Calculated properties

1. H3PO4-assisted hydrolysis of the Si–O bond in the silicon oxynitride cluster model SiF3-OSi(NH2)3 in aqueous solution, microsolvated by 3 extra waters, 1 mol/L etchant, associative route, not the most favorable path found: PBE0-D3(BJ)/SMD//B3LYP-D4 (remark: this method missed its lab check; rough, as a constrained structure stands in for a saddle) maximum Gibbs energy rise from the reactants or any minimum to a later transition state at 25 °C 45.8 kJ/mol
2. the aqueous oxidation of the Si-H bond of SiH-H on an edge of a ten-atom cage cut from silicon and capped with H, as on a (100) face (a cluster model of silicon) by peracetic acid with HF, 3 further explicit waters, etchant at 1 mol/L, its parts already together, one-step oxidation: LC-ωPBE-D3(BJ)/SMD//B3LYP-D4 (remark: this method missed its lab check) maximum Gibbs energy rise from the reactants or any minimum to a later transition state at 25 °C 150.2 kJ/mol, log10(k_Eyring/s⁻¹) per bond at 25 °C with 1 mol/L pre-associated etchant -13.5
3. wet-chemical Si-Ge bond oxidation in SiGe (SiH3-GeH3 cluster) by aqueous H2O2 containing HF, explicit solvation +3 H2O, 1 M etchant, components pre-bound, alternative to the lowest path located, one-step oxidation: r2SCAN-D4/SMD//B3LYP-D4 (remark: this method missed its lab check; ωB97M-V's barriers for Ge and SiGe are far above those from measured etch rates) maximum Gibbs energy rise from the reactants or any minimum to a later transition state at 25 °C 87.0 kJ/mol
4. the aqueous cleavage of the Si-O bond of Si(OH)2F-OSiH3 (a cluster model of SiO2) by water, no further explicit waters, etchant at 1 mol/L, an alternative to the lowest path found, associative path: ωB97M-V/SMD//B3LYP-D4 (remark: this method missed its lab check) maximum Gibbs energy rise from the reactants or any minimum to a later transition state at 25 °C 127.5 kJ/mol
5. aqueous cleavage of the Si-O bond of SiF-O at a corner of the cube Si8O12, whose other corners bear H (a cluster model of SiO2) by HF, 3 additional explicit water molecules, 1 M etchant, associative mechanism: ωB97M-V/C-PCM//B3LYP-D4 (remark: this method missed its lab check) maximum Gibbs energy rise from the reactants or any minimum to a later transition state at 25 °C 77.7 kJ/mol, common logarithm of the transition-state theory (TST) rate per bond per second in 1 molar etchant at 25 °C -0.8
6. aqueous oxidation of the Si-Si bond of SiH(NH2)2-SiH3 (a cluster model of silicon-rich nitride) by H2O2, 1 M etchant, 3 extra explicit solvent waters, competing path to the lowest found, oxidation in multiple steps: r2SCAN-D4/SMD//B3LYP-D4 (remark: this method missed its lab check) maximum Gibbs energy rise from the reactants or any minimum to a later transition state at 25 °C 49.7 kJ/mol
7. Si–O bond cleavage in Si(OSiH3)2(OCH3)-OSiH3 (a cluster model of SiO2) by H3PO4 in aqueous solution, 3 extra explicit H2O, [etchant] = 1 M, second alternative to the lowest path found, associative: LC-ωPBE-D3(BJ)/SMD//B3LYP-D4 (remark: this method missed its lab check) maximum Gibbs energy rise from the reactants or any minimum to a later transition state at 25 °C 72.1 kJ/mol
8. wet chemical oxidation of the Si-Si bond of SiH2(SiH3)-SiH3 (Si cluster model) with aqueous H2O2, 4 extra explicit H2O, [etchant] = 1 M, multistep oxidation pathway: PBE0-D3(BJ)/SMD//B3LYP-D4 (remark: this method missed its lab check) maximum Gibbs energy rise from the reactants or any minimum to a later transition state at 25 °C 108.9 kJ/mol, common logarithm of the transition-state theory (TST) rate per bond per second in 1 molar etchant at 25 °C -6.3
9. Si–O bond cleavage in Si(OH)3-OSi(OH)3 (a cluster model of SiO2) by HF in aqueous solution, microsolvated by 4 extra waters, 1 mol/L etchant, associative route, not the most favorable path found: PBE0-D3(BJ)/SMD//B3LYP-D4 (remark: this method missed its lab check) maximum Gibbs energy rise from the reactants or any minimum to a later transition state at 25 °C 60.7 kJ/mol
10. attack of water on SiF3-OZr(OH)3 (a cluster representing zirconium silicate) that breaks the Si–O bond in aqueous solution, associative mechanism in pure water, 3 extra explicit H2O, alternative to the lowest-energy path found: ωB97M-V/C-PCM//B3LYP-D4 (remark: this method missed its lab check; the metal has fewer neighbors than in many solids, so may react far more easily than its film; the metal may hold too few waters; forms with a further bridge, which can be much lower, were left out) maximum Gibbs energy rise from the reactants or any minimum to a later transition state at 25 °C 46.9 kJ/mol
11. Si–N bond cleavage in SiF3-NHSi(CH3)3 (a cluster model of SiCN) by HF in aqueous solution, 3 additional explicit water molecules, 1 M etchant, associative mechanism: r2SCAN-D4/SMD//B3LYP-D4 (remark: this method missed its lab check; ωB97M-V's Si-N barriers are far below those from measured etch rates) maximum Gibbs energy rise from the reactants or any minimum to a later transition state at 25 °C 62.1 kJ/mol, common logarithm of the transition-state theory (TST) rate per bond per second in 1 molar etchant at 25 °C 1.9
12. In–P bond cleavage in In(OH)2(H2O)-PH2 (a cluster model of InP) by HF in aqueous solution, 1 more explicit water molecule(s), etchant 1 M, mechanism in which the metal first takes up the new group: ωB97M-V/C-PCM//B3LYP-D4 (remark: this method missed its lab check; the metal has fewer neighbors than in many solids, so may react far more easily than its film; the metal may hold too few waters; ωB97M-V's barriers on metals are below measured ones) Gibbs free energy of activation ΔG‡ at 25 °C for the greatest climb from the reactants or any previously reached minimum (whether or not on the path) 100.5 kJ/mol, common logarithm of the transition-state theory (TST) rate per bond per second in 1 molar etchant at 25 °C -4.8
13. Si-Si bond of the silicon native-oxide cluster model SiH(OSiH3)2-SiH3 undergoing oxidation by H2O2 plus HCl in aqueous solution, +3 explicit H2O, [preassociated etchant] = 1 M, one-step oxidation: ωB97M-V/C-PCM//B3LYP-D4 (remark: this method missed its lab check) maximum Gibbs energy rise from the reactants or any minimum to a later transition state at 25 °C 121.4 kJ/mol, log10(k_Eyring/s⁻¹) per bond at 25 °C with 1 mol/L pre-associated etchant -8.5
14. Si-O bond-breaking step in wet etching of low-k SiCOH (modeled by the Si(CH3)(OH)2-OSiH3 cluster) by aqueous OH⁻, 6 additional explicit water molecules, 1 M etchant, associative mechanism: r2SCAN-D4/SMD//B3LYP-D4 (remark: this method missed its lab check) maximum Gibbs energy rise from the reactants or any minimum to a later transition state at 25 °C 62.9 kJ/mol, common logarithm of the transition-state theory (TST) rate per bond per second in 1 molar etchant at 25 °C 1.8
15. hydrolysis of the Si–O bond of SiH3-OH in aqueous solution, alternative direct route with no adduct rather than the lowest route found, in neat water with 3 additional explicit waters: LC-ωPBE-D3(BJ)/SMD//B3LYP-D4 (remark: this method missed its lab check) maximum Gibbs energy rise from the reactants or any minimum to a later transition state at 25 °C 92.8 kJ/mol
16. HF2⁻ attack on an Y(OH)2(H2O)-OY(OH)2(H2O) cluster representing Y2O3 with Y–O bond rupture in aqueous medium, with 3 extra explicit water molecules and 1 M etchant, route where the new group first attaches to the metal: r2SCAN-D4/SMD//B3LYP-D4 (remark: this method missed its lab check; the metal has fewer neighbors than in many solids, so may react far more easily than its film; the metal may hold too few waters; ωB97M-V's barriers on metals are below measured ones; forms with a further bridge, which can be much lower, were left out) maximum Gibbs energy rise from the reactants or any minimum to a later transition state at 25 °C 31.8 kJ/mol, common logarithm of the transition-state theory (TST) rate per bond per second in 1 molar etchant at 25 °C 7.2
17. cleavage of B-O in BF2-OSi(OH)3 (cluster model for borosilicate glass) by HF alongside HCl, in water, extra explicit H2O: 3, etchant: 1 mol/L, preassociated, mechanism: associative: ωB97M-V/SMD//B3LYP-D4 (remark: this method missed its lab check; rough, as its top isn't a saddle) maximum Gibbs energy rise from the reactants or any minimum to a later transition state at 25 °C 67.3 kJ/mol, log10(k_Eyring/s⁻¹) per bond at 25 °C with 1 mol/L pre-associated etchant 1.0
18. H3O⁺-assisted cleavage of the Sn–O bond by HF in water for the Sn(OH)-OSnOH cluster model of SnO, 3 more waters included explicitly, 1 mol dm⁻³ etchant with its components already associated, metal first takes up the new ligand: r2SCAN-D4/SMD//B3LYP-D4 (remark: this method missed its lab check; rough, as its top isn't a saddle; the metal has fewer neighbors than in many solids, so may react far more easily than its film; the metal may hold too few waters; ωB97M-V's barriers on metals are below measured ones; forms with a further bridge, which can be much lower, were left out) maximum Gibbs energy rise from the reactants or any minimum to a later transition state at 25 °C 37.7 kJ/mol, log10(k_Eyring/s⁻¹) per bond at 25 °C with 1 mol/L pre-associated etchant 6.2
19. aqueous-phase reaction in which peroxyacetic acid oxidizes the Ge-Ge bond of the germanium model cluster Ge(OH)F2-GeH3, 1 M etchant, 3 extra explicit solvent waters, competing path to the lowest found, oxidation in multiple steps: PBE0-D3(BJ)/SMD//B3LYP-D4 (remark: this method missed its lab check; ωB97M-V's barriers for Ge and SiGe are far above those from measured etch rates) maximum Gibbs energy rise from the reactants or any minimum to a later transition state at 25 °C 85.5 kJ/mol
20. aqueous-phase Si–Cl cleavage through HF attack on a Si(SiH3)3–Cl cluster representing silicon after halogen etching, 6 additional explicit water molecules, 1 M etchant, associative mechanism: r2SCAN-D4/SMD//B3LYP-D4 (remark: this method missed its lab check; rough, as its top isn't a saddle) maximum Gibbs energy rise from the reactants or any minimum to a later transition state at 25 °C 35.3 kJ/mol, common logarithm of the transition-state theory (TST) rate per bond per second in 1 molar etchant at 25 °C 6.6
21. Si–Si bond scission by NH2O⁻ in water for the silicon model cluster SiH(SiH3)F–SiH3, 3 additional explicit water molecules, 1 M etchant, associative mechanism: r2SCAN-D4/SMD//B3LYP-D4 (remark: this method missed its lab check) maximum Gibbs energy rise from the reactants or any minimum to a later transition state at 25 °C 58.8 kJ/mol, common logarithm of the transition-state theory (TST) rate per bond per second in 1 molar etchant at 25 °C 2.5
22. the aqueous cleavage of the Si-N bond of Si(NH2)2(OH)-NH2 (a cluster model of silicon nitride) by two HF, 3 further explicit waters, etchant at 1 mol/L, its parts already together, a second alternative to the lowest path found, associative path: DLPNO-CCSD(T)/CBS//B3LYP-D4 plus ωB97M-V/SMD solvation (remark: this method missed its lab check; ωB97M-V's Si-N barriers are far below those from measured etch rates) maximum Gibbs energy rise from the reactants or any minimum to a later transition state at 25 °C 51.9 kJ/mol
23. the aqueous cleavage of the Si-O bond of Si(C(CH3)3)(OH)2-OSiH3 (a cluster model of a low-k film or a silane's monolayer) by HF, 3 further explicit waters, etchant at 1 mol/L, associative path: LC-ωPBE-D3(BJ)/SMD//B3LYP-D4 (remark: this method missed its lab check) maximum Gibbs energy rise from the reactants or any minimum to a later transition state at 25 °C 82.4 kJ/mol, common logarithm of the transition-state theory (TST) rate per bond per second in 1 molar etchant at 25 °C -1.6
24. wet-chemical Ge-Si bond oxidation in SiGe (Ge(OH)3-SiH3 cluster) by aqueous H2O2 containing NH3, nonconcerted oxidation, 3 additional explicit H₂O, 1 M preformed etchant complex: ωB97M-V/SMD//B3LYP-D4 (remark: this method missed its lab check; ωB97M-V's barriers for Ge and SiGe are far above those from measured etch rates) maximum Gibbs energy rise from the reactants or any minimum to a later transition state at 25 °C 64.6 kJ/mol, log10(k_Eyring/s⁻¹) per bond at 25 °C with 1 mol/L pre-associated etchant 1.5